compound; space group; case; functional; remark; result
inward diffusion of H at the Pd(111) surface; -; the most weakly bound atom of an adsorbed layer of 10.1 H atoms/nm² (6 per cell), with the others left on the surface, from its most stable site up to 2.15 Å deep to that 2.15 to 4.3 Å deep; r2SCAN+rVV10 on rescaled rev-vdW-DF2 geometries; not checked against measurements; overall barrier (without zero-point energy) 0.21 eV
amorphous gallium zinc oxide with an atomic Ga:Zn ratio of 1:1; -; "Ga atom (neighbours O at 1.82, 1.83 and 1.93 Å; H at 1.63 Å; nearest metal Ga at 3.05 Å; 1.63 Å from the defect) at an O vacancy holding one H (charge +1; as H on metal; the missing O was bonded to 1 Ga and 2 Zn; nearest metals Ga at 1.7 Å, Zn at 2.0 Å, Zn at 2.2 Å, Zn at 2.9 Å and Zn at 3.8 Å)"; r2SCAN ΔSCF; "not checked against measurements; a learned potential made the glass; without the cell's charged background, about 0.2 eV higher per unit of positive charge"; core-level Ga 2p binding-energy shift (relative to its element's mean in the defect-free film) 0.51 eV
amorphous In-Ga oxide (In:Ga = 2:1); -; "O atom (bonded to 1 In and 2 Ga; 3.38 Å from the defect) at an O vacancy (charge +2; the missing O was bonded to 3 In and 1 Ga; nearest metals Ga at 1.8 Å, In at 2.1 Å, In at 2.1 Å, In at 2.6 Å and Ga at 3.8 Å)"; r2SCAN meta-GGA; "not checked against measurements; a learned potential made the glass; includes a lasting rearrangement of the glass; without the cell's charged background, about 0.2 eV higher per unit of positive charge; with the core hole its sign may differ"; "initial-state O 1s binding-energy shift (relative to its element's mean in the defect-free film) 0.54 eV; initial-state O 1s binding-energy shift (relative to the same atom without the defect) -0.11 eV"
vacant O site near the junction of Si2N2O with the (001) surface of Si; -; 4.0 Å into the amorphous Si2N2O from interface 1, at a site bonded to 2 Si; HSE06 hybrid DFT; "one site in one model; a metastable level; this method missed its lab check"; "transition level above valence band of Si (+2/+1) 0.28 eV; transition level below conduction band of Si (+2/+1) 0.85 eV; transition level above valence band of amorphous Si2N2O (+2/+1) 1.92 eV; transition level below conduction band of amorphous Si2N2O (+2/+1) 3.09 eV"
zirconium disilicide (ZrSi2); Cmcm, no. 63; Mn-on-Zr substitution; PBEsol on r2SCAN geometries; not checked against measurements; solution energy (against bulk Mn and bulk Zr) 3.00 eV
Si3N4(0001) (β phase, NH2: 6.0 nm⁻², NH: 6.0 nm⁻²); -; "C atom (in C12H29N3Ta; bonded to N and 3 C) of the adsorbed product of the step N-H* + Ta(NtBu)(NEt2)3 → N-Ta(NtBu)(NEt2)2* + HNEt2, coverage 0.67 per nm²"; HSE06 ΔSCF on r2SCAN+rVV10 geometries; "its lab check passed, but had no case like this; the product may have lower forms"; core-level C 1s binding energy (from the vacuum level of the adsorbate-free surface, calibrated to one measured line) 290.20 eV
rupture of the Si–N linkage of Si(NH2)2(OH)-NH2, a molecular model of silicon nitride, by F⁻ together with NH4⁺ in aqueous medium; -; 3 further explicit waters, etchant at 1 mol/L, its parts already together, associative path; ωB97M-V/C-PCM//B3LYP-D4; this method missed its lab check; "Gibbs energy of the reactant complex relative to the separated reactants (25 °C) 14.1 kJ/mol; Gibbs energy of the first transition state relative to the separated reactants (Si-F forms, 25 °C) 39.9 kJ/mol; Gibbs energy of the intermediate relative to the separated reactants (adduct, 25 °C) -16.4 kJ/mol; Gibbs energy of the second transition state relative to the separated reactants (Si-N breaks, 25 °C) -2.4 kJ/mol; Gibbs energy of the product complex relative to the separated reactants (25 °C) -60.7 kJ/mol"
the aqueous cleavage of the Si-C bond of Si(OH)F2-CH3 (a cluster model of a low-k organosilicate) by water (helped by ethylenediamine); -; 3 further explicit waters, etchant at 1 mol/L, associative path; ωB97M-V/SMD//B3LYP-D4; this method missed its lab check; "Gibbs energy barrier at 25 °C (largest rise from the reactants or any minimum reached first) 143.5 kJ/mol; log10 of the Eyring rate per bond in s⁻¹ (25 °C, 1 mol/L of etchant) -12.3; log10 of the second-order Eyring rate constant per bond in L mol⁻¹ s⁻¹ (25 °C, dilute limit) -11.7"
single CuInP2S6-type layer of AgGaP2S6; -; relaxed from a polar start; HSE06 on r2SCAN+rVV10 geometries; "not checked against measurements; it has no polar well"; "valence band maximum relative to the vacuum above (at K) -6.504 eV; conduction band minimum relative to the vacuum above (at Γ) -4.098 eV"
the reaction CH3OH* → CH3* + OH* on Ir(211) precovered with 1.6 acac per nm²; -; 1.82 nm² cell, acac: acetylacetonate; rev-vdW-DF2; "not checked against measurements; the layer has a lower arrangement that the search missed; the search may have missed a lower arrangement of the layer"; reaction energy (each species adsorbed separately) -0.79 eV
single Zr atom adsorbed at a close-packed step of Cu(100); -; -; transition-state theory on PBEsol with r2SCAN+rVV10's prefactor; "the same calculation in r2SCAN+rVV10 missed its lab check on barriers; the adatom is metastable, as it's lower once it enters or rearranges the surface"; "rate per path of hopping on the terrace (25 °C) 4800 s⁻¹; rate per path of hopping on the terrace (100 °C) 280000 s⁻¹; rate per path of hopping on the terrace (250 °C) 2.8e+07 s⁻¹; rate per path of hopping on the terrace (400 °C) 3.7e+08 s⁻¹"
amorphous InGaZnO_x (In/Ga/Zn molar ratio 10/1/1); -; "O atom (bonded to 4 In; 3.34 Å from the defect) at an O vacancy (charge 0; the missing O was bonded to 2 In and 1 Ga; nearest metals Ga at 1.5 Å, In at 1.6 Å, In at 2.3 Å, In at 3.2 Å and In at 3.5 Å)"; r2SCAN meta-GGA; "not checked against measurements; a learned potential made the glass; with the core hole its sign may differ"; "initial-state O 1s binding-energy shift (relative to its element's mean in the defect-free film) 0.25 eV; initial-state O 1s binding-energy shift (relative to the same atom without the defect) 0.21 eV"